Q: What does revPBE give for Cs8BaPbBr12 [R-3] (remark: doubtful: it includes the strain energy of another functional's geometry)?
A: The energy of mixing from Cs4PbBr6 and Cs4BaBr6 in the R-3c structure is 0.184 meV/atom.